Calculated properties

formula	symmetry	functional	result	lab value
cesium copper gold chloride (Cs$_2$CuAuCl$_6$)	I4/mmm, tetragonal	MACE-MPA-0 (machine-learned potential)	elastic constant C44 3.98 GPa; Poisson's ratio (Hill average) 0.290; longitudinal speed of sound in a polycrystal 2.360 km/s; transverse speed of sound in a polycrystal 1.283 km/s; elastic Debye temperature 136.4 K	-
Sr$_6$GeO$_8$	Fm$\bar{3}$m, cubic	PBEsol	elastic constant C44 52.90 GPa; Poisson's ratio (Hill average) 0.251	-
Cu2CdSiS4	I-42m	PET-MAD-S 1.6 (machine-learned potential)	elastic constant C44 37.36 GPa; Poisson's ratio (Hill average) 0.341; longitudinal speed of sound in a polycrystal 5.083 km/s; transverse speed of sound in a polycrystal 2.498 km/s; elastic Debye temperature 312.5 K	-
lanthanum oxide (La$_2$O$_3$)	R$\bar{3}$c, rhombohedral	r2SCAN	elastic constant C44 39.76 GPa; Poisson's ratio (Hill average) 0.327; longitudinal speed of sound in a polycrystal 5.139 km/s; transverse speed of sound in a polycrystal 2.608 km/s; elastic Debye temperature 334.8 K	La2O3 (P-3m1): Debye temperature 433 K
cadmium beryllium telluride (CdBe$_3$Te$_4$)	I$\bar{4}$2m, tetragonal	PET-MAD-S 1.6 (machine-learned potential)	elastic constant C44 37.76 GPa; Poisson's ratio (Hill average) 0.259; longitudinal speed of sound in a polycrystal 4.111 km/s; transverse speed of sound in a polycrystal 2.344 km/s; elastic Debye temperature 263.9 K	-
vanadium gallium germanide (V$_5$GaGe$_2$)	I4/mcm, tetragonal	PET-MAD-S 1.6 (machine-learned potential)	elastic constant C44 77.62 GPa; Poisson's ratio (Hill average) 0.257; longitudinal speed of sound in a polycrystal 6.455 km/s; transverse speed of sound in a polycrystal 3.693 km/s; elastic Debye temperature 510.6 K	-
Nb$_2$FeGa$_3$ intermetallic	P6$_3$/mmc, hexagonal	PET-OMat-S (machine-learned potential)	elastic constant C44 104.5 GPa; Poisson's ratio (Hill average) 0.249; longitudinal speed of sound in a polycrystal 5.602 km/s; transverse speed of sound in a polycrystal 3.238 km/s; elastic Debye temperature 434.4 K	-
indium tin sulfide (In$_2$SnS)	I$\bar{4}$2d, tetragonal	PBEsol	elastic constant C44 22.90 GPa; Poisson's ratio (Hill average) 0.332; longitudinal speed of sound in a polycrystal 3.513 km/s; transverse speed of sound in a polycrystal 1.763 km/s; elastic Debye temperature 188.4 K	-